Computed values

Within PBEsol, a sheet of TaLuS2Se2 (remark: doubtful) is found to have a work function Φ of 5.7 eV. A sheet of MoTaSe4 was studied in PBEsol, where its work function Φ equals 4.9 eV. A sheet of Mo2SeTe3 was studied in LDA (remark: doubtful), where its work function Φ equals 4.6 eV. Within PBE, a sheet of GeSc2Te4 is found to have a work function Φ of 4.8 eV. A sheet of Mo4SSeTe6 was studied in PBE (remark: doubtful), where its work function Φ equals 4.7 eV. A sheet of PTeAsSe2 (uniaxial strain of +3% in the sheet plane, transverse to the shortest primitive vector) was studied in PBE (remark: doubtful), where its work function Φ equals 4.6 eV. A sheet of TaTe2 was studied in PBE, where its work function Φ equals 4.9 eV. A sheet of Re2S3Se was studied in RPBE (remark: doubtful), where its work function Φ equals 4.5 eV. A sheet of TiZr3Se4Te4 was studied in PBE (remark: doubtful), where its work function Φ equals 4.9 eV. Within MS2, a sheet of AlSb (uniaxial strain of +1.5% in the sheet plane, transverse to the shortest primitive vector) is found to have a work function Φ of 4.3 eV. Within PBEsol, a sheet of In2SSeTe (remark: doubtful) is found to have a work function Φ of 5.7 eV. Within r²SCAN, a sheet of WSe2 (+3% uniaxial strain in its plane, at right angles to a shortest lattice vector) is found to have a work function Φ of 5.0 eV. Within PBE, a sheet of Fe2AsI (-0.5% uniaxial strain in its plane, at right angles to a shortest lattice vector) (remark: doubtful) is found to have a work function Φ of 5.2 eV. A sheet of PtTiSTe3 was studied in r²SCAN+rVV10 (remark: doubtful), where its work function Φ equals 4.5 eV. Within PBEsol, a sheet of WZrS3Se (remark: doubtful) is found to have a work function Φ of 5.8 eV. A sheet of AlPSe2Te2 was studied in PBEsol, where its work function Φ equals 5.2 eV. A sheet of NiFeBr4 was studied in vdW-DF-cx, where its work function Φ equals 5.3 eV. Within PBEsol, a sheet of SnHfS2Te2 (uniaxial strain of +3% in the sheet plane, transverse to the shortest primitive vector) (remark: doubtful) is found to have a work function Φ of 5.4 eV. A sheet of ReSSe was studied in PBE (remark: doubtful), where its work function Φ equals 4.2 eV. A sheet of MoSnS4 was studied in PBEsol, where its work function Φ equals 5.9 eV. A sheet of RhO2 (-1% biaxial strain in its plane) was studied in PBEsol, where its work function Φ equals 6.9 eV. Within LDA, a sheet of Sn2TaHfS8 (isotropic in-plane strain of -1.5%) is found to have a work function Φ of 5.9 eV. Within HSE06, a sheet of CrNbSe4 (remark: doubtful: this k-mesh is coarse for a metal) is found to have a work function Φ of 5.3 eV. A sheet of VS2 was studied in PBEsol, where its work function Φ equals 5.5 eV.